DFT results

Crystal & Space group & Case & Method & Calculated band gap [eV] \\
\hline
Hf2N2Te & Immm & - & HSE06 & 1.5 \\
Sr8GeSi7P16 & I-4 & - & r2SCAN & 1.5 \\
cubic Y$_3$NbO$_7$ & No. 199 & - & r2SCAN & 3.7 \\
orthorhombic BaHf$_2$SnS$_6$ & No. 26 & - & HSE06 & 1.5 \\
monoclinic Sc$_2$Hf$_3$N$_6$ & No. 12 & - & r2SCAN & 0.8 \\
SrPb2Ir3O11 & Pn-3 & - & r2SCAN & 0.0 \\
triclinic Sb$_3$AsI$_{12}$Br$_8$Cl$_{24}$ & No. 2 & - & DD-r²SCANH with spin-orbit coupling & 2.4 \\
monoclinic Sc$_2$ZrO$_5$ & No. 15 & - & HSE06 & 5.5 \\
trigonal Li$_2$Sr$_2$Mg$_2$SiTeSe$_2$ & No. 164 & - & DD-r²SCANH with spin-orbit coupling & 1.5 \\
tetragonal La$_2$WO$_6$ & No. 142 & start: r²SCAN & GW (G0W0 from r²SCAN) & 5.6 \\
Mg3HgAl4Se10 & C2 & - & HSE06 & 2.8 \\
δ-FeAl$_3$Si$_2$ & No. 60 & - & HSE06 & 0.0 \\